DFT results

At the AM05 level, the (101) facet of C11b Ti2Pd (8.8 Å slab) shows an average DOS within approximately ±0.2 eV of the Fermi level of 1.121 states/eV per atom.

According to DFT (r2SCAN), the (001) surface of MnCo8 (I4/mmm) (5.2 Å film) has a nearest-neighbor distance averaged over all atoms of 2.445 Å, a film thickness t from the outermost nuclear positions of 3.846 Å and a minimum interatomic distance of 2.426 Å.

At the hybrid DFT (HSE06) level, Y3NiGa3Si2 (P-62m) shows a calculated bandgap energy of 0.00 eV.

At the DFT (r2SCAN) level, the (010) facet of AgInTiS3 (No. 63) (15.1 Å slab) (remark: doubtful: the gap is so narrow that the bands may be crossed or inverted) shows a calculated minimum direct band gap of 0.068 eV.

At the DFT (PBEsol) level, Co4Ni (No. 12) shows a calculated bandgap energy of 0.00 eV.

According to r²SCAN+rVV10, Ta substituting for Nb in NbMoSe2Te2 (P-6m2) (1 in 4) (remark: doubtful: the cells may differ in a second way, such as a distortion that only some of them made, so their differences needn't come from the stated change) has an average DOS within approximately ±0.4 eV of the Fermi level of 0.556 states/eV per atom.

At the HSE12s level, Tl substituting for In in In2CuMnS4 (I-42m) (1 in 8) shows a largest local magnetic moment (spin contribution) of 4.529 μ_B.

At the hybrid DFT (HSE06) level, a neutral O vacancy in Y3CuO (Cmcm) (30-atom cell) shows an average DOS within approximately ±0.4 eV of the Fermi level of 0.670 states/eV per atom.

At the rMS-RPBEl level, a (100) thin film of TaVMo (~8 Å thick, indexed on the ordered crystal's axes) shows an average DOS within approximately ±0.2 eV of the Fermi level of 0.860 states/eV per atom.

According to hybrid DFT (HSE06), Ga substituting for Zn in Y2Co2Zn (P4/mbm) (1 in 6) (remark: doubtful: it relaxed to a cell whose proportions differ from the given one's by over 8%) has a substitutional energy of -11.23 eV.

According to PET-OMAD-S (machine-learned potential), a neutral aluminum vacancy (VAl) (site 1 of 4) in Sr3CaAl8 (No. 156) (supercell size: 36 atoms, reference: pure elements) has an E_form of 1.41 eV.

According to hybrid DFT (HSE06), the (110) facet of YLuS3 (No. 63) (7.1 Å slab) has a nearest-neighbor distance averaged over all atoms of 2.554 Å, a film thickness t from the outermost nuclear positions of 6.224 Å and a minimum interatomic distance of 2.533 Å.

At the DFT (r2SCAN) level, the (110) facet of YZrZn2 (No. 225) (4.8 Å slab) (remark: doubtful: the average over energy may be far from the value at the Fermi level itself, and can even change the other way) shows an average DOS within approximately ±0.2 eV of the Fermi level of 1.089 states/eV per atom.

According to DFT (r2SCAN), a tungsten-on-tantalum substitution (WTa) (next to 5 As, 3 P and 3 Ta) in Ta3MoAs4P4 (No. 8) (1 of 9 replaced) has a substitutional energy of 1.30 eV.

At the DSH level, a silicon-on-phosphorus substitution (SiP) (next to 1 Al and 3 In) in InAl3P2As2 (No. 160) (1 of 8 replaced) (remark: doubtful) shows a calculated maximum gap around the Fermi energy of 1.102 eV, a total magnetic moment per cell of 0.000 μ_B and a largest local magnetic moment (spin contribution) of 0.000 μ_B.

According to hybrid DFT (HSE06), Ge substituting for Bi (site 2 of 2) in SrBi2ZrO6 (R3) (1 in 8) has a substitutional energy of 0.00 eV.

According to hybrid DFT (HSE06), Nb substituting for Mo (site 1 of 3) in Ti5Mo3N4 (Pmm2) (1 in 6) has an average DOS within approximately ±0.4 eV of the Fermi level of 0.430 states/eV per atom.

At the PET-OMat-S (machine-learned potential) level, the (10-10) facet of Ca3NiIn3Ge2 (No. 189) (6.3 Å slab) shows a surface energy σ of 0.83 J/m2.

At the PBE0 level, Cd substituting for In in In2AsBi (I-42d) (1 in 16) (remark: doubtful) shows a total magnetic moment per cell of 1 μ_B.

According to SevenNet-l3i5 (machine-learned potential), Co4In3Sn4Pb (No. 38) has a formation energy from the elements of -0.04 eV per atom.

According to WC, SrPdAg (No. 74) has an average DOS within approximately ±0.4 eV of the Fermi level of 0.320 states/eV per atom.

According to DFT (PBEsol), the (001) facet of NiCu (No. 12) (15.4 Å slab) has an average DOS within approximately ±0.2 eV of the Fermi level of 1.089 states/eV per atom and a largest local magnetic moment (spin contribution) of 0.283 μ_B.

At the DFT (PBEsol) level, Zr4GaSb (No. 124) shows an average DOS within approximately ±0.4 eV of the Fermi level of 0.680 states/eV per atom.

According to DFT (PBEsol), a sulfur-on-oxygen substitution (SO) in Sc3PdO (No. 63) (1 of 6 replaced) has a substitutional energy of 2.87 eV.